Computed values

According to ωB97M-V/SMD//B3LYP-D4, the first transition state in the aqueous oxidation of the Ge-Si bond of GeH3-SiH3 (a cluster model of SiGe) by H2O2 (3 further explicit waters, etchant at 1 mol/L, multistep oxidation; at this point: Si-O forms and 2 H transfers) has a Wiberg bond index of the Ge–Si bond to the leaving group of 0.94, an IAO partial charge of the central Ge of 0.17 e and a partial charge on the leaving silicon from intrinsic atomic orbital analysis of 0.53 e. At the ωB97M-V/SMD//B3LYP-D4 level, the second intermediate in the aqueous cleavage of the Ge-Si bond of Ge(SiH3)F2-SiH3 (a cluster model of SiGe) by HF2⁻ (3 further explicit waters, etchant at 1 mol/L, associative path; at this point: adduct) shows a Wiberg bond index of the Ge–Si bond to the leaving group of 0.94, an IAO partial charge of the central Ge of 0.96 e and a partial charge on the leaving silicon from intrinsic atomic orbital analysis of 0.44 e. At the ωB97M-V/SMD//B3LYP-D4 level, the second transition state in the aqueous oxidation of the Ge-Si bond of GeH-Si at a corner of a ten-atom cage cut from silicon and capped with H, as on a (111) face, with Si elsewhere (a cluster model of SiGe) by peracetic acid (3 further explicit waters, etchant at 1 mol/L, multistep oxidation; at this point: Ge-O forms, Ge-Si breaks, O-O breaks and 2 H transfers) shows a Wiberg bond index of the Ge–Si bond to the leaving group of 0.73, an IAO partial charge of the central Ge of -0.12 e, a partial charge on the leaving silicon from intrinsic atomic orbital analysis of 0.61 e and a Ge-O Wiberg bond order (forming bond) of 0.14. According to ωB97M-V/SMD//B3LYP-D4, the second transition state in the aqueous oxidation of the Ge-Si bond of Ge(OH)2F-SiH3 (a cluster model of SiGe) by HO2⁻ (3 further explicit waters, etchant at 1 mol/L, multistep oxidation; at this point: Si-O forms and Ge-O breaks) has a Wiberg bond index of the Ge–Si bond to the leaving group of 0.89, an IAO partial charge of the central Ge of 1.35 e and a partial charge on the leaving silicon from intrinsic atomic orbital analysis of 0.47 e. At the ωB97M-V/SMD//B3LYP-D4 level, the second transition state in the aqueous oxidation of the Ge-Si bond of Ge(GeH3)2(OH)-SiH3 (a cluster model of SiGe) by H2O2 (3 further explicit waters, etchant at 1 mol/L, multistep oxidation; at this point: Ge-O forms, Ge-Si breaks, O-O breaks and 2 H transfers) shows a Wiberg bond index of the Ge–Si bond to the leaving group of 0.39, an IAO partial charge of the central Ge of 0.20 e, a partial charge on the leaving silicon from intrinsic atomic orbital analysis of 0.84 e and a Ge-O Wiberg bond order (forming bond) of 0.13. According to ωB97M-V/SMD//B3LYP-D4, the second transition state in the aqueous oxidation of the Ge-Si bond of Ge(GeH3)2(OH)-SiH3 (a cluster model of SiGe) by peracetic acid (3 further explicit waters, etchant at 1 mol/L, multistep oxidation; at this point: Ge-O forms, Ge-Si breaks and O-O breaks) has a Wiberg bond index of the Ge–Si bond to the leaving group of 0.71, an IAO partial charge of the central Ge of 0.28 e, a partial charge on the leaving silicon from intrinsic atomic orbital analysis of 0.69 e and a Ge-O Wiberg bond order (forming bond) of 0.14. At the ωB97M-V/SMD//B3LYP-D4 level, the first transition state in the aqueous oxidation of the Ge-Si bond of Ge(SiH3)(OH)2-SiH3 (a cluster model of SiGe) by H2O2 (6 further explicit waters, etchant at 1 mol/L, multistep oxidation; at this point: Si-O forms and 3 H transfers) shows a Wiberg bond index of the Ge–Si bond to the leaving group of 0.87, an IAO partial charge of the central Ge of 0.79 e and a partial charge on the leaving silicon from intrinsic atomic orbital analysis of 0.55 e. According to ωB97M-V/SMD//B3LYP-D4, the first transition state in the aqueous oxidation of the Ge-Si bond of Ge(SiH3)(OH)2-SiH3 (a cluster model of SiGe) by HOCl (3 further explicit waters, etchant at 1 mol/L, multistep oxidation; at this point: Si-O forms and 2 H transfers) has a Wiberg bond index of the Ge–Si bond to the leaving group of 0.94, an IAO partial charge of the central Ge of 0.83 e and a partial charge on the leaving silicon from intrinsic atomic orbital analysis of 0.47 e.